Q: What does r2SCAN give for trigonal In3S2TeTl3 in P31m?
A: The ρ is 7.14 g/cm³, the energy relative to the most stable decomposition products is 42 meV atom⁻¹ and the cohesive energy per atom is 2.80 eV atom⁻¹.

Q: What does r²SCAN+rVV10 give for rhombohedral CaF3Na in R3c?
A: The ρ is 2.79 g/cm³, the energy relative to the most stable decomposition products is 66 meV atom⁻¹ and the cohesive energy per atom is 4.90 eV atom⁻¹.

Task: estimate the r2SCAN result for orthorhombic Ga5Y3Zn6 in Immm.
Answer: ρ 6.70 g/cm³, energy relative to the most stable decomposition products 23 meV atom⁻¹, cohesive energy per atom 3.04 eV atom⁻¹ and D(E_F) 0.28 per eV per atom

Task: estimate the r²SCAN+rVV10 result for orthorhombic AlAs2Rb in Fmmm.
Answer: ρ 3.80 g/cm³, energy relative to the most stable decomposition products 223 meV atom⁻¹ and cohesive energy per atom 3.07 eV atom⁻¹

Task: estimate the r2SCAN result for monoclinic ordered Rb0.8K1.2TlCl3 in C2/m.
Answer: ρ 4.16 g/cm³, energy relative to the most stable decomposition products 29 meV atom⁻¹ and cohesive energy per atom 3.12 eV atom⁻¹

Task: estimate the r2SCAN result for Li2GeO3 in Pna21.
Answer: ρ 3.54 g/cm³, energy relative to the most stable decomposition products 18 meV atom⁻¹ and cohesive energy per atom 4.71 eV atom⁻¹
In experiments on Li2GeO3 (Cmc21), the density is 3.53 g/cm³ (294 K).

Q: What does PBEsol give for Na2LiBiO4 in P2/m?
A: The ρ is 5.64 g/cm³.

Task: estimate the r2SCAN result for rhombohedral H3I3OPb in R3.
Answer: ρ 4.30 g/cm³ and cohesive energy per atom 2.74 eV atom⁻¹